First-principles data

[r²SCAN+rVV10] wurtzite Al0.75Sc0.25N with Zn on 18.8% of the cation sites and compensating vacancies on 6.25% of the N sites, stress-free, one quasi-random Al27Sc12Zn9N45 cell, lowest unconstrained path found for polarization reversal in 48 formula units (remark: not checked against measurements): ΔEsw (switching barrier) = 45.6 meV per formula unit
[DFT (PBEsol)] Pca2₁ Hf0.5Zr0.5O2 with 6.25% Sc on cation sites, compensated by vacancies on 1.56% of O sites, (001) film at +1% biaxial strain, one quasi-random Hf15Zr15Sc2O63 cell, uniform polarization reversal with the polar and spacer layers swapping roles (remark: not checked against measurements): ΔEsw (switching barrier) = 32.4 meV per formula unit, relative energy of the reversed state (initial state = 0, dopants not redistributed) = 10.2 meV per formula unit, ferroelectric polarization Ps along c, half of the total reversal 2P_s = 47.2 μC cm⁻²
[r²SCAN+rVV10] polar o-HfO2 with 6.25% of the cations replaced by Ce, (001) film at -2% biaxial strain, one quasi-random Hf30Ce2O64 cell, uniform polarization reversal with oxygen crossing the cation planes, through Pbcm (remark: not checked against measurements): ΔEsw (switching barrier) = 140.1 meV per formula unit, relative energy of the reversed state (initial state = 0, dopants not redistributed) = -0.1 meV per formula unit, ferroelectric polarization Ps along c, half of the total reversal 2P_s = 68.5 μC cm⁻²
[HSE06 on r²SCAN+rVV10 geometries] polar orthorhombic (Pca21) HfO2 with Lu on 12.5% of the cation sites and compensating vacancies on 3.12% of the O sites, stress-free, one quasi-random Hf28Lu4O62 cell, uniform polarization reversal with oxygen crossing the cation planes, through Pbcm (remark: not checked against measurements): ΔEsw (switching barrier) = 223.4 meV per formula unit
[HSE06 on r²SCAN+rVV10 geometries] w-AlN:B with B at 4.17% of cation sites, (0001) film at -1% biaxial strain, one quasi-random Al46B2N48 cell, uniform polarization reversal through the layered hexagonal structure (remark: not checked against measurements): ΔEsw (switching barrier) = 493.5 meV per formula unit
[r2SCAN meta-GGA] polar orthorhombic (Pca21) Hf0.25Zr0.75O2, stress-free, one quasi-random Zr24Hf8O64 cell, lowest unconstrained path found for polarization reversal in 32 formula units (remark: not checked against measurements; its saddle is one of uniform reversal): ΔEsw (switching barrier) = 50.1 meV per formula unit
[r2SCAN meta-GGA] Y–Ge co-doped polar o-phase ZrO2 (Pca2_1) with Y on 6.25% and Ge on 3.12% of cation sites, compensated by vacancies on 1.56% of O sites, stress-free, one quasi-random Zr29Y2GeO63 cell, uniform polarization reversal with the polar and spacer layers swapping roles (remark: not checked against measurements): ΔEsw (switching barrier) = 28.9 meV per formula unit, relative energy of the reversed state (initial state = 0, dopants not redistributed) = 22.2 meV per formula unit, ferroelectric polarization Ps along c, half of the total reversal 2P_s = 43.4 μC cm⁻²
[DFT (PBEsol)] cation-codoped polar orthorhombic ZrO2 containing In (12.5% of cation sites) and Ta (12.5% of cation sites), stress-free, one quasi-random Zr24In4Ta4O64 cell, uniform polarization reversal with the polar and spacer layers swapping roles (remark: not checked against measurements; another path to the same state is lower): ΔEsw (switching barrier) = 65.3 meV per formula unit
[r2SCAN meta-GGA] polar o-ZrO2 with 3.12% of the cations replaced by Te, stress-free, one quasi-random Zr31TeO64 cell, uniform polarization reversal through the tetragonal structure (remark: not checked against measurements): ΔEsw (switching barrier) = 50.8 meV per formula unit, relative energy of the reversed state (initial state = 0, dopants not redistributed) = 0.1 meV per formula unit, ferroelectric polarization Ps along c, half of the total reversal 2P_s = 49.7 μC cm⁻²
[DFT-LDA] Pca2₁ HfO2 with 6.25% Al on cation sites, compensated by vacancies on 1.56% of O sites, (111) film at +1% biaxial strain, one quasi-random Hf30Al2O63 cell, uniform polarization reversal through the tetragonal structure (remark: not checked against measurements; the tetragonal structure is distorted): ΔEsw (switching barrier) = 61.0 meV per formula unit, relative energy of the reversed state (initial state = 0, dopants not redistributed) = 40.6 meV per formula unit, ferroelectric polarization Ps along c, half of the total reversal 2P_s = 46.6 μC cm⁻²
[r²SCAN+rVV10] w-AlN:La with La at 16.7% of cation sites, (0001) film at -2% biaxial strain, one quasi-random Al40La8N48 cell, lowest unconstrained path found for polarization reversal in 48 formula units (remark: not checked against measurements): ΔEsw (switching barrier) = 42.1 meV per formula unit
[r²SCAN+rVV10] Pca2₁ HfO2 with 3.12% Ca on cation sites, compensated by vacancies on 1.56% of O sites, (001) film at -1% biaxial strain, one quasi-random Hf31CaO63 cell, uniform polarization reversal with the polar and spacer layers swapping roles (remark: not checked against measurements): ΔEsw (switching barrier) = 79.1 meV per formula unit, relative energy of the reversed state (initial state = 0, dopants not redistributed) = 21.1 meV per formula unit, ferroelectric polarization Ps along c, half of the total reversal 2P_s = 53.2 μC cm⁻²
[DFT-LDA] wurtzite GaN, stress-free, lowest unconstrained path found for polarization reversal in 48 formula units (remark: not checked against measurements): ΔEsw (switching barrier) = 126.6 meV per formula unit
[HSE06 on r²SCAN+rVV10 geometries] cation-codoped polar orthorhombic ZrO2 containing Y (3.12% of cation sites) and Ta (3.12% of cation sites), stress-free, one quasi-random Zr30YTaO64 cell, uniform polarization reversal through the tetragonal structure (remark: not checked against measurements): ΔEsw (switching barrier) = 37.9 meV per formula unit
[HSE06 on r²SCAN+rVV10 geometries] wurtzite-type GaN with calcium substituted on 25% and tantalum on 12.5% of the cation sites, stress-free, one quasi-random Ga30Ca12Ta6N48 cell, lowest unconstrained path found for polarization reversal in 48 formula units (remark: not checked against measurements): ΔEsw (switching barrier) = 50.9 meV per formula unit
[DFT (PBEsol)] Y-doped wurtzite AlN (25% of cations replaced), dopants in full columns along [0001], stress-free, Al36Y12N48 cell, lowest unconstrained path found for polarization reversal in 48 formula units (remark: not checked against measurements): ΔEsw (switching barrier) = 75.6 meV per formula unit
[DFT-LDA] wurtzite GaN with Sc on 16.7% of the cation sites, (0001) film at -3% biaxial strain, one quasi-random Ga40Sc8N48 cell, uniform polarization reversal through the layered hexagonal structure (remark: not checked against measurements): ΔEsw (switching barrier) = 601.7 meV per formula unit, relative energy of the reversed state (initial state = 0, dopants not redistributed) = 0.7 meV per formula unit
[DFT (PBEsol)] O-doped wurtzite AlN with O on 6.25% of anion sites and charge-compensating vacancies on 2.08% of cation sites, stress-free, Al47N45O3 cell, uniform polarization reversal through the layered hexagonal structure (remark: not checked against measurements): ΔEsw (switching barrier) = 176.5 meV per formula unit, relative energy of the reversed state (initial state = 0, dopants not redistributed) = 0.0 meV per formula unit
[r2SCAN meta-GGA] Pca2₁ ZrO2 with 9.38% Ni on cation sites, compensated by vacancies on 4.69% of O sites, stress-free, one quasi-random Zr29Ni3O61 cell, lowest unconstrained path found for polarization reversal in 32 formula units (remark: not checked against measurements; its saddle is one of uniform reversal): ΔEsw (switching barrier) = 16.4 meV per formula unit
[DFT (PBEsol)] Pca2₁ Hf0.5Zr0.5O2 with 6.25% Ga on cation sites, compensated by vacancies on 1.56% of O sites, (001) film at -2% biaxial strain, one quasi-random Hf15Zr15Ga2O63 cell, uniform polarization reversal through the tetragonal structure (remark: not checked against measurements): ΔEsw (switching barrier) = 52.0 meV per formula unit, relative energy of the reversed state (initial state = 0, dopants not redistributed) = 36.5 meV per formula unit, ferroelectric polarization Ps along c, half of the total reversal 2P_s = 52.9 μC cm⁻²
[HSE06 on r²SCAN+rVV10 geometries] wurtzite AlN with Sc on 8.33% of the cation sites, (0001) film at -2% biaxial strain, one quasi-random Al44Sc4N48 cell, lowest unconstrained path found for polarization reversal in 48 formula units (remark: not checked against measurements): ΔEsw (switching barrier) = 83.1 meV per formula unit
[DFT (PBEsol)] wurtzite AlN with Lu on 16.7% of the cation sites, (0001) film at -3% biaxial strain, one quasi-random Al40Lu8N48 cell, lowest unconstrained path found for polarization reversal in 48 formula units (remark: not checked against measurements): ΔEsw (switching barrier) = 81.6 meV per formula unit
[r²SCAN+rVV10] wurtzite-type GaN with calcium substituted on 8.33% and titanium on 8.33% of the cation sites, stress-free, one quasi-random Ga40Ca4Ti4N48 cell, lowest unconstrained path found for polarization reversal in 48 formula units (remark: not checked against measurements): ΔEsw (switching barrier) = 92.1 meV per formula unit
[HSE06 on r²SCAN+rVV10 geometries] wurtzite Al0.67Sc0.33N with B on 16.7% of the cation sites, (0001) film at +2% biaxial strain, one quasi-random Al24Sc16B8N48 cell, uniform polarization reversal through the layered hexagonal structure (remark: not checked against measurements): ΔEsw (switching barrier) = 215.0 meV per formula unit